Computed values

Compound	Symmetry	Case	Theory	Remark	Result
cubic BN	#216	shear plane (111), shear direction [11̄0], remaining stresses zero	r2SCAN	-	true shear stress τ at γ = 21% 63.8 GPa; true shear stress τ at γ = 24.5% 70.2 GPa; true shear stress τ at γ = 28% 74.9 GPa; true shear stress τ at γ = 28.9% 75.5 GPa; true shear stress τ at γ = 29.3% 75.3 GPa
180° domain wall on (010) in polar orthorhombic (Pca21) ZrO₂	-	keeping the tetragonal pattern, polar layers in register, biaxial ε = +1% transverse to the polar axis	HSE06 on r2SCAN+rVV10 geometries	not checked against measurements	γDW 240.9 mJ/m²; domain-wall migration barrier for a one-step shift of the whole wall, with O staying in its cation tetrahedron 19.3 mJ/m²
gas-phase reaction ZrCl3(OEt) → ZrCl3 + OEt	-	-	ωB97M-V//PBE0-D3(BJ)	not checked against measurements	bond dissociation enthalpy (BDE) at 298 K 480.6 kJ/mol; ΔG (298 K, 1 bar) 428 kJ/mol; ΔG (500 K, 1 bar) 391 kJ/mol; ΔG (700 K, 1 bar) 354 kJ/mol
CH₃CH(CH₂)OH(ads) → CH₃C(CH₂)OH(ads) + H(ads) on the Cu(111) surface	-	-	harmonic transition-state theory on RPBE//rev-vdW-DF2	-	200 °C forward rate constant, log10(k/s⁻¹) 4.9; 300 °C forward rate constant, log10(k/s⁻¹) 6.4; 400 °C forward rate constant, log10(k/s⁻¹) 7.5; common logarithm of the rate constant of the back reaction in s⁻¹ per site, at 300 °C and unit coverages 3.8
neutral Cr atom interacting with a neutral Lu atom in vacuum	-	lowest-energy spin-unrestricted solution found	scalar-relativistic r2SCAN	-	spin-squared expectation value ⟨S²⟩ at 0.3 Å 0.76; spin-squared expectation value ⟨S²⟩ at 0.35 Å 0.76; spin-squared expectation value ⟨S²⟩ at 0.4 Å 0.77; spin-squared expectation value ⟨S²⟩ at 0.45 Å 0.78; spin-squared expectation value ⟨S²⟩ at 0.5 Å 0.77; spin-squared expectation value ⟨S²⟩ at 0.6 Å 0.76
BH₂OC(CF₃)(CHC(CF₃)(O))* on Rh(211)	-	-	rev-vdW-DF2	-	ΔZPE of adsorption -0.23 eV; Bader net charge Q_ads -0.76 e; adsorbate-induced work function change, one adsorbate per 1.78 nm² 0.32 eV; upper end of the adsorbate's harmonic vibrational spectrum 3030 cm^-1
loss of O⁻ from VOF on gas-phase electron attachment to leave neutral VF	-	-	ωB97M-V//ωB97X-D3(BJ)	not checked against measurements; unsure, as CCSD(T) disagrees	thermodynamic threshold (T = 0 K) 4.81 eV
amorphous SiO₂ surface with an OH density of 4.1 nm⁻²	-	reaction O-H* + HfCp(OMe)3 → O-Hf(C5H5)(OMe)2* + MeOH (HfCp(OMe)3 = (cyclopentadienyl)trimethoxohafnium) at a full inhibitor layer of acetic acid (bound by AcOH + OH* → C2H3O2* + H2O; 3.4 per nm²), less one molecule per cell,, at a gas pressure of 10 Pa, in a 1.45 nm² simulation cell	transition-state theory on ωB97M-V//r2SCAN+rVV10	not checked against measurements; one patch of a glass that a learned potential made; the slab has a lower form; with estimated vibrations	log10 of the net turnover frequency in s⁻¹ at 150 °C, neglecting competing reactions 2.5; log10 of the net turnover frequency in s⁻¹ at 250 °C, neglecting competing reactions 1.1; log10 of the net turnover frequency in s⁻¹ at 350 °C, neglecting competing reactions 0.2
amorphous Ta₂O₅ surface with an OH density of 4.7 nm⁻²	-	reaction O-H* + MoO2Cl2 → O-MoO2Cl* + HCl at a full inhibitor layer of bis(dimethylamino)dimethylsilane (bound by SiMe2(NMe2)2 + H* → SiC4H12N* + C2H7N; 3.1 per nm²), at a gas pressure of 10 Pa, in a 1.27 nm² simulation cell	transition-state theory on HSE06-D3(BJ)//r2SCAN+rVV10	not checked against measurements; an unconfirmed saddle; one patch of a glass that a learned potential made; the slab has a lower form; with estimated vibrations	Arrhenius activation energy of the reaction from the adsorbed state at 400 °C 1.36 eV; lg(k/s⁻¹) for the reaction starting from the adsorbed state, 400 °C 3.1; log10 kr (reverse reaction, kr in s⁻¹) at 400 °C 12.8; log10 of the reaction probability at 400 °C -8.3
free-standing (100) slab of tetragonal (P42/nmc) HfO₂ with 8 cation layers	-	Miller indices referred to a 3.6 × 3.6 × 5.2 Å cell, 5 H₂O adsorbed per 37 Å² surface cell on each side	r2SCAN on r2SCAN+rVV10 geometries	not checked against measurements	energy of the parent bulk crystal relative to the bulk monoclinic (P21/c) phase 147.5 meV per cation
wurtzite AlN	P63mc	C on N's site next to interstitial H, charge -1, spin 1/2, about Cs symmetry, nucleus: Al with 1 H at 1.80 Å, 3 N at 1.92 Å and 1 C at 1.96 Å, 1.8 Å from the atom with the most spin	PBEsol on HSE06 geometries	this charge is never the stable one; the isotropic part lacks core polarization	isotropic component of the aluminum-27 hyperfine interaction 19.5 MHz; axial hyperfine coupling constant b of ²⁷Al with A∥ = a + 2b 2.64 MHz
gaseous Hf(EtCp)(NMe2)2	-	name: bis(dimethylamido)(ethylcyclopentadienyl)hafnium	ωB97M-V//ωB97X-D3(BJ)	-	positive-ion energy change on relaxing from the neutral's geometry (ion undergoes rearrangement) -0.50 eV
amorphous In₂O₃ (a-In₂O₃)	-	In atom (bonded to 6 O; 3.90 Å from the defect) at interstitial H (charge -1; as a hydroxyl; nearest metals In at 2.6 Å, In at 2.7 Å, In at 3.0 Å, In at 3.1 Å and In at 3.2 Å)	HSE06 on r2SCAN geometries	such values missed their lab check, which had only other elements; a learned potential made the glass; it may ionize in a larger cell; metals trap two of the electrons, and in HSE06 such forms are almost never as stable as charge +1; includes a lasting rearrangement of the glass	QCC C_Q for In-115 140 MHz
perovskite SrTiO₃:Hf (1 Hf_Ti per 4 f.u.)	-	(111) film biaxially strained by -2%, P1 structure, pseudo-cubic cell with a ≤ b ≤ c	LDA	the same calculation in r2SCAN+rVV10 missed its lab check; for one orientation of the dopants; the cell is polar, so this may be a frozen ferroelectric's response; r2SCAN+rVV10 missed a lab check of how strain shifts anatase's soft mode; omits the quantum motion that keeps real SrTiO3 non-polar	soft-mode frequency ωs in the a direction 69 cm^-1; soft TO mode frequency for E ∥ b 81 cm^-1; ω_soft (E ∥ c) 112 cm^-1; relative contribution of the soft mode to the lattice dielectric constant along a 0.12; soft-mode fraction of the ionic dielectric constant along b 0.27; fraction of the c-axis ionic permittivity due to the soft mode 0.16
orthorhombic Pca2_1 HfO₂ with Y and Si on 6.25% and 3.12% of the cation sites and compensating V_O on 1.56% of the O sites	-	stress-free, one Hf₂₉Y₂SiO₆₃ SQS, monodomain, 1 = long axis, 3 = polarization direction with fluorite as the nonpolar reference	r2SCAN	not checked against measurements	C11 340 GPa; C22 379 GPa; C33 390 GPa; C23 127 GPa; C13 110 GPa; C12 130 GPa
reaction Ru(Cp)* → Ru(cyclo[CCHCHCHCH])* + H* on Ru(0001) precovered with 3.9 CN per nm²	-	slab cell with a surface area of 1.02 nm²	optB88-vdW//rev-vdW-DF2	this method puts whole depositions too far uphill	ΔE of reaction with adsorbates at infinite separation 0.28 eV
wurtzite MgO with 12 Be for Mg in 16 formula units	-	lowest arrangement found, stress-free, space group Pmn21	r2SCAN+rVV10	not checked against measurements; the wurtzite cell's phonons weren't tested	min. lattice const. 2.843 angstrom; middle lattice parameter 2.855 angstrom; max(a, b, c) 4.502 angstrom; unit-cell volume per formula unit (V/Z) 15.80 Å^3; largest deviation of an atom from its ideal position 0.25 angstrom
polar dissociation of an isolated Mo(CO)₅(PF₃) molecule to Mo(CO)₅⁺ and PF₃⁻ by electron impact	-	-	B2GP-PLYP-D3(BJ)//ωB97X-D3(BJ)	not checked against measurements	thermodynamic threshold (T = 0 K) 10.53 eV
cubic LiCu₂Si	#225	-	PBEsol	not checked against measurements	squared Drude plasma energy 59.2 eV²
amorphous InGaZnO4	-	O atom (bonded to 4 Zn; 3.71 Å from the defect) at interstitial H (charge -1; as a hydroxyl; nearest metals Zn at 2.3 Å, Zn at 2.5 Å, Ga at 2.6 Å, Zn at 2.6 Å and Ga at 2.7 Å)	LAK on r2SCAN geometries	such values missed their lab check; a learned potential made the glass; metals trap two of the electrons, and in HSE06 such forms are almost never as stable as charge +1	electric quadrupole coupling constant C_Q of the O-17 nucleus -1.80 MHz
SiH2Cl2 adsorbed on a free monolayer of WS2	-	coverage 0.72 per nm², intact	r2SCAN+rVV10	-	sum of the net atomic Bader charges over the adsorbate 0.00 e; E_vac(after adsorption) − E_vac(before adsorption) -0.10 eV
clean W(110) surface	-	reaction AlMe2(OiPr) → AlC4H10O* + CH3* (AlMe2(OiPr) = isopropoxodimethylaluminium) at a full inhibitor layer of acetylacetone (enol) (bound by Hacac → C5H7O2* + ½ H2; 2.7 per nm²), less one molecule per cell,, in-plane cell area 1.48 nm²	r2SCAN+rVV10	not checked against measurements; from a constrained structure, not a true saddle	TS energy relative to separated reactants -2.62 eV; increase in TS energy caused by the inhibitor, relative to the uninhibited surface, each at its best site 0.36 eV
TiN(100) slab, initially bare, with F surface coverage of 22.4 atoms per square nanometre	-	reaction F(g) → F(surface), 0.71 nm² slab cell	rev-vdW-DF2//r2SCAN+rVV10	not checked against measurements; a rebuilt layer, which a real surface needn't reach; the slab may be too thin	mean energy of reaction for building up this coverage from zero -4.86 eV
clean Mo(110) surface	-	Cl atom (bonded to 3 Mo of the surface) of the adsorbed product of the step BCl3 → BCl2* + Cl*, surface concentration Γ = 0.89 nm⁻²	PBEsol ΔSCF on r2SCAN+rVV10 geometries	not checked against measurements; the product may have lower forms	Cl 2p3/2 XPS chemical shift referenced to Cl bonded to B in the free BCl₃ molecule after addition of the adsorbate-free surface's work function -2.65 eV
silicon-rich hydrogenated amorphous silicon nitride (SiN:H) with 13% H (modelled as Si52N56H16)	-	reaction Si-Si + HF → Si-F + H-Si of one molecule with one Si-Si bond, at one 2.56 Å bond picked for a low transition state, with the attacked Si bonded to 1 H, 2 N and 1 Si, and the leaving Si to 1 N and 3 Si at angles of 89°, 118° and 126° to the bond, with the molecule beside it, before it reacts	r2SCAN+rVV10	the glass is a bond-switching model	Bader effective charge of the Si being attacked 2.16 e; QTAIM charge of the leaving Si atom 0.88 e; Bader charge of the fluorine from the molecule -0.82 e; atoms-in-molecules (AIM) net charge of the transferred hydrogen 0.72 e
hydroxylated α-Al₂O₃(0001) with 15.3 bridging OH/nm²	-	reaction O-AlMeCl* + H2O → O-AlCl(OH)* + CH4 (co-reactant's ligand exchange; following O-H* + AlMe2Cl → O-AlMeCl* + CH4; the grafted Al is bonded to one O and two OH of the surface), in-plane supercell area 1.37 nm²	rev-vdW-DF2//r2SCAN+rVV10	r2SCAN+rVV10 missed its lab check on barriers	forward reaction barrier from the adsorbed state 0.68 eV; transition state energy with respect to the isolated reactants 0.05 eV; reverse barrier from the adsorbed products 2.03 eV
in-plane Te divacancy in free-standing monolayer 2H-MoTe₂	-	-	HSE06	such values missed their lab check	trap level Et − Ev (0/-1) 0.74 eV; trap depth Ec − Et (0/-1) 0.83 eV; vacuum-referenced (0/-1) charge transition level -4.48 eV
HfF4(100)	-	reaction Hf(hfac)3* + F* + Hhfac(g) → Hf(hfac)4* + HF(g) at a top Hf atom (originally bonded to 6 F), 1.52 nm² cell	RPBE//r2SCAN+rVV10	not checked against measurements; a state may be metastable; crowded by its periodic images	energy of reaction for ligand uptake -0.42 eV
hexagonal LuNiAl	#189	structure optimized with r2SCAN	r2SCAN	-	ballistic-limit conductance per cross-sectional area, current crossing the (0001) plane 0.797 ×10¹⁵ S/m²; ballistic-limit conductance per cross-sectional area, current crossing the (101̄0) plane 0.443 ×10¹⁵ S/m²; ballistic-limit conductance per cross-sectional area, current crossing the (112̄0) plane 0.452 ×10¹⁵ S/m²; ballistic-limit conductance per cross-sectional area, current crossing the (101̄1) plane 0.777 ×10¹⁵ S/m²
amorphous In-Ga-Zn-O (In:Ga:Zn = 1:3:2)	-	Zn atom (bonded to 4 O; 3.60 Å from the defect) at an O vacancy holding one H (charge +1; as H on metal; the missing O was bonded to 2 Ga and 1 Zn; nearest metals Ga at 2.0 Å, Ga at 2.0 Å, Zn at 2.9 Å, Ga at 3.2 Å and Ga at 3.3 Å)	HSE06 on r2SCAN geometries	such values missed their lab check; a learned potential made the glass	QCC C_Q for Zn-67 -22.6 MHz
Ca/Ta co-substituted wurtzite GaN with cation-site fractions of 8.33% Ca and 4.17% Ta	-	zero pressure, one Ga₄₂Ca₄Ta₂N₄₈ SQS, single-domain state	r2SCAN+rVV10	not checked against measurements	C11 308 GPa; C12 130 GPa; C13 110 GPa; C33 313 GPa; C44 82 GPa
HCl/SnO₂(110) (rutile, 2.3 molecules nm⁻² adsorbed on the clean surface)	-	1.29 nm² slab cell	r2SCAN+rVV10	sensitive to the slab's thickness	mean net atomic charge (Bader) before modification, surface O that gains 1 added H neighbors -1.22 e; Q_Bader (mean, after modification) of surface O bonded to 1 added H -1.26 e; average initial length of the O–Sn back bonds left unbroken by the modification, for surface O atoms that bond to 1 added H 1.978 angstrom; final mean length of surviving O–Sn back bonds at surface O coordinated by 1 added H 2.101 angstrom